Computed values

[r2SCAN] hcp Ru(0001) / D513 Pd2Al3(11-20) junction, stacking listed from the bottom, 12:2 coincidence supercell, up to 2.4% strain, close-packed rows aligned (remark: this method missed its lab check; an idealized interface): W_adh, Pd2Al3 on Ru = 3.56 J m⁻²
[PBEsol] coincidence interface of Cu(111) with Ti(0001), CSL-type match of 4:3 surface cells, in-plane rotation 30°, Ti strain -0.6% and -0.6% (remark: the same calculation in r2SCAN missed its lab check; an idealized interface; its electronic or magnetic state is unsure): work of adhesion = 3.64 J m⁻²
[r2SCAN] C54 TiSi2(001) / 4 atomic planes of bcc Mo(110) / C54 TiSi2(001) junction, in bottom-up order, commensurate supercell of 4:11:4 surface cells, at most 2.6% strain, close-packed directions of adjacent crystals misoriented by 13° then 13°, a shortest and c longest (remark: this method missed its lab check; an idealized interface): ideal work of adhesion between the molybdenum layer and the TiSi2 above it = 4.10 J m⁻²
[PBEsol] L12 Al3Sc(111) / 4 atomic planes of hcp Ru(0001) / L12 Al3Sc(111) junction, films in order from the bottom, supercell of 3/13/3 surface cells, strained ≤ 1.8% to match, close-packed rows of each film at 16° then 16° to those of the film below, no misorientation between the two leads (remark: the same calculation in r2SCAN missed its lab check; an idealized interface): ideal work of adhesion between the ruthenium layer and the Al3Sc above it = 4.09 J m⁻²
[r2SCAN] coincidence interface of tetragonal MoSi2(110) with β-Si3N4(0001), domain-matched at 3:1 surface unit cells, 29.9° twist, Si3N4 carrying strains of 3.1% and 2.8% (remark: this method missed its lab check; an idealized interface; a lower structure may exist): work of adhesion = 2.25 J m⁻², work of separation for a clean split at the interface, with no atoms transferred between the faces = 2.25 J m⁻²
[vdW-DF-cx] MnP-type NiSi(010) / one sheet of graphene / MnP-type NiSi(010) junction, bottom first, surface-cell ratio 3:16:3, strained no more than 1.9%, each crystal rotated 10° then 10° from the previous one measured between close-packed rows, zigzag rows of the sheet (remark: the same calculation in r2SCAN missed its lab check; an idealized interface; a lower structure may exist): work of adhesion (between the graphene and the upper NiSi) = 0.57 J/m²
[r2SCAN] fcc Cu(001) / Al-terminated L12 Al3Sc(001) junction, lower crystal first, 13:5 ratio of surface cells, max. strain 0.1%, 15° between close-packed directions of adjacent crystals (remark: this method missed its lab check; an idealized interface): W_adh, Al3Sc on Cu = 2.78 J m⁻²
[PBEsol] hcp Ru(0001) / C11b Re2Al(103) junction, stacking listed from the bottom, 18:6 coincidence supercell, up to 2.8% strain, close-packed rows aligned (remark: the same calculation in r2SCAN missed its lab check; an idealized interface; a lower structure may exist): W_adh, Re2Al on Ru = 5.44 J m⁻²
[r²SCAN+rVV10] coincidence interface of Pnma NiSi(010) with Ta-terminated WC-type TaN(0001), domain-matched at 5:19 surface unit cells, 7.4° twist, TaN carrying strains of 3.5% and -3% (remark: the same calculation in r2SCAN missed its lab check; an idealized interface; the partner is strained, as a thick film wouldn't be; a lower structure may exist): work of adhesion = 5.11 J m⁻², work of separation for a clean split at the interface, with no atoms transferred between the faces = 5.15 J m⁻²
[r2SCAN] hcp Ru(0001) / C40 NbSi2(0001) junction, stacking listed from the bottom, 3:1 coincidence supercell, up to 1.2% strain, close-packed rows aligned (remark: this method missed its lab check; an idealized interface; a lower structure may exist): W_adh, NbSi2 on Ru = 5.06 J m⁻²
[RPBE] CsCl-type NiAl(110) / 4 atomic planes of Mo2N (fcc metal with ordered N in half of its octahedral holes)(001) / CsCl-type NiAl(110) junction, written from the bottom layer up, lattice-matched with 3:2:3 surface cells, strains up to 3.2%, close-packed rows misoriented by 11° at the lower interface and 11° at the upper (remark: the same calculation in r2SCAN missed its lab check; an idealized interface): W_a, Mo2N/overlying NiAl interface = 1.86 J m⁻²
[PBEsol] fcc Al(111) / Al-terminated θ-CuAl2(110) junction, stacking listed from the bottom, 3:1 coincidence supercell, up to 1% strain, close-packed rows aligned (remark: the same calculation in r2SCAN missed its lab check; an idealized interface): W_adh, CuAl2 on Al = 1.96 J m⁻²
[PBEsol] rock-salt TiN(001) barrier layer of 2 atomic planes between fcc Cu(111) leads, films in order from the bottom, supercell of 5/3/5 surface cells, strained ≤ 2.3% to match, close-packed rows of each film at 14° then 14° to those of the film below, no misorientation between the two leads (remark: the same calculation in r2SCAN missed its lab check; an idealized interface): work of adhesion W_ad of the interface between TiN and the top Cu layer = 1.62 J m⁻²
[RPBE] fcc Cu(111) / L12 Al3Zr(111) junction, lower crystal first, 16:3 ratio of surface cells, max. strain 0.5%, 30° between close-packed directions of adjacent crystals (remark: the same calculation in r2SCAN missed its lab check; an idealized interface): W_adh, Al3Zr on Cu = 1.91 J m⁻²
[r2SCAN] the coincidence interface of tetragonal MoSi2(110) with N-terminated wurtzite AlN(000-1), matched at 4:9 surface cells, rotated by 0.1°, AlN strained by -2.8% and -3.1% (remark: this method missed its lab check; an idealized interface; a lower structure may exist): work of adhesion = 3.94 J m⁻², work of separation for a clean split at the interface, with no atoms transferred between the faces = 4.96 J m⁻²
[r2SCAN] coincidence interface of Cu(111) with Si-terminated 3C-SiC(111), domain-matched at 13:9 surface unit cells, 13.9° twist, SiC carrying strains of -1.4% and -1.4% (remark: this method missed its lab check; an idealized interface; its electronic or magnetic state is unsure): work of adhesion = 3.30 J m⁻²
[RPBE] bcc W(110) / Mo-terminated A15 Mo3Al(001) junction, stacking listed from the bottom, 14:4 coincidence supercell, up to 2.6% strain, close-packed rows aligned (remark: the same calculation in r2SCAN missed its lab check; an idealized interface): W_adh, Mo3Al on W = 4.26 J m⁻²
[RPBE] fcc Cu(111) / bcc Mo(110) junction, lower crystal first, 11:9 ratio of surface cells, max. strain 1%, 5° between close-packed directions of adjacent crystals (remark: the same calculation in r2SCAN missed its lab check; an idealized interface): W_a for Mo over Cu = 2.86 J m⁻²
[r2SCAN] bcc W(110) / 4 atomic planes of W2N (fcc metal with ordered N in half of its octahedral holes)(001) / bcc W(110) junction, written from the bottom layer up, lattice-matched with 8:3:8 surface cells, strains up to 3%, close-packed rows misoriented by 8° at the lower interface and 8° at the upper (remark: this method missed its lab check; an idealized interface; a layer is distorted or partly rebuilt; a lower structure may exist): work of adhesion W_ad of the interface between W2N and the top W layer = 5.08 J m⁻²
[r2SCAN] fcc Rh(111) / 1 atomic plane of bcc Mo(110) / fcc Rh(111) junction, stack listed bottom to top, 6:5:6 surface unit cells, maximum strain 3%, twist between close-packed rows of successive crystals 19° then 19°, leads twinned (remark: this method missed its lab check; an idealized interface; a layer is distorted or partly rebuilt; it has moments that may be an artifact): Mo/upper Rh interface work of adhesion = 5.70 J m⁻²
[r2SCAN] bcc W(110) / MnP-type PtSi(010) junction, lower crystal first, 14:3 ratio of surface cells, max. strain 1.8%, 6° between close-packed directions of adjacent crystals (remark: this method missed its lab check; an idealized interface; a lower structure may exist): W_adh, PtSi on W = 3.74 J m⁻²
[RPBE] hcp Ru(0001) / Ta-terminated NaCl-structure TaN(111) / hcp Ru(0001) heterostructure, the TaN being 7 atomic planes thick, written from the bottom layer up, lattice-matched with 4:3:4 surface cells, strains up to 0.3%, close-packed rows misoriented by 30° at the lower interface and 30° at the upper (remark: the same calculation in r2SCAN missed its lab check; an idealized interface): work of adhesion W_ad of the interface between TaN and the top Ru layer = 5.08 J m⁻²
[r2SCAN] the fcc Ir(111) / 4 atomic planes of rock-salt TaN(001) / fcc Ir(111) junction, listed from the bottom up, matched at 15:10:15 surface cells, strained by up to 1.5%, each crystal's close-packed rows turned from the last one's by 4° then 4°, the two leads twinned (remark: this method missed its lab check; an idealized interface): work of adhesion W_ad of the interface between TaN and the top Ir layer = 4.19 J m⁻²
[PBEsol] C40 TaSi2(0001) / 4 atomic planes of hcp Ru(0001) / C40 TaSi2(0001) junction, bottom-up layer order, 1:3:1 surface-cell ratio, up to 1.3% applied strain, close-packed rows parallel (remark: the same calculation in r2SCAN missed its lab check; an idealized interface; a lower structure may exist): ideal work of adhesion between the ruthenium layer and the TaSi2 above it = 5.44 J m⁻²